crystal, theory, mean Bader charge of Zn [e], mean Bader charge of Mg [e], mean Bader charge of Se [e]
random zinc-blende Zn0.833Mg0.167Se alloy, DFT-r2SCAN, 0.84, 1.65, -0.97